Simulation summary

| formula | space group | system | functional | density of electronic states g(E) within roughly 0.4 eV on either side of the Fermi level [states/eV per atom] |
|---|---|---|---|---|
| TaNb4Mo5 | P4/mmm | neutral Ta-on-Mo antisite (site 3 of 3), 40-atom cell | r2SCAN | 0.737 |
| Mg2AgGa8 | #123 | neutral Ag-on-Ga antisite (Ag_Ga) (site 2 of 3), 33-atom simulation cell | PBEsol | 0.357 |